r²SCAN+U gives MgV4O8F4 (P1) an average Bader volume of Mg of 4.8 Å^3, an average Bader volume of V of 7.1 Å^3, an average Bader volume of O of 14.8 Å^3 and an average Bader volume of F of 14.2 Å^3.
DFT (r2SCAN) predicts that Co1 Ge7 Y3 (Amm2, #38) has an average Bader volume of Y of 15.4 Å^3, an average Bader volume of Co of 13.9 Å^3 and an average Bader volume of Ge of 21.8 Å^3.
DFT (r2SCAN) gives Al3 Ca2 Ru1 (R-3m, #166) an average Bader volume of Ca of 13.7 Å^3, an average Bader volume of Ru of 31.1 Å^3 and an average Bader volume of Al of 19.8 Å^3.
DFT (r2SCAN) gives Ce1 Cu2 Na2 S4 (C2/m, #12) an average Bader volume of Na of 10.0 Å^3, an average Bader volume of Ce of 17.9 Å^3, an average Bader volume of Cu of 13.0 Å^3 and an average Bader volume of S of 29.5 Å^3.
DFT (r2SCAN) predicts that Li1 O2 Tb1 (Pnma, #62) has an average Bader volume of Li of 3.1 Å^3, an average Bader volume of Tb of 14.1 Å^3 and an average Bader volume of O of 16.5 Å^3.
DFT (r2SCAN) gives F1 Se1 Y1 (R-3m, #166) an average Bader volume of Y of 14.0 Å^3, an average Bader volume of Se of 35.8 Å^3 and an average Bader volume of F of 13.7 Å^3.
DFT (r2SCAN) predicts that TaCo5 (Cmmm) has an average Bader volume of Ta of 12.7 Å^3 and an average Bader volume of Co of 11.4 Å^3.
r²SCAN+rVV10 predicts that Cl6 Hf1 Pu1 (C2/m, #12) has an average Bader volume of Pu of 22.4 Å^3, an average Bader volume of Hf of 12.1 Å^3 and an average Bader volume of Cl of 30.7 Å^3.
r²SCAN+rVV10 gives C11H8Cl2CuN2O (P-1) an average Bader volume of N of 12.1 Å^3, an average Bader volume of H of 5.9 Å^3, an average Bader volume of Cu of 10.7 Å^3, an average Bader volume of C of 10.0 Å^3, an average Bader volume of O of 18.6 Å^3 and an average Bader volume of Cl of 29.0 Å^3.
r²SCAN+rVV10 gives Au1 Np1 Rb1 Te3 (Cmcm, #63) an average Bader volume of Rb of 28.1 Å^3, an average Bader volume of Au of 26.1 Å^3, an average Bader volume of Np of 21.7 Å^3 and an average Bader volume of Te of 41.0 Å^3.
DFT (r2SCAN) gives Cu6 Fe1 Pd5 (Immm, #71) an average Bader volume of Fe of 11.1 Å^3, an average Bader volume of Pd of 15.7 Å^3 and an average Bader volume of Cu of 11.3 Å^3.
DFT (r2SCAN) gives ScHfIrGa (P4mm) an average Bader volume of Sc of 10.8 Å^3, an average Bader volume of Hf of 13.9 Å^3, an average Bader volume of Ir of 24.9 Å^3 and an average Bader volume of Ga of 21.5 Å^3.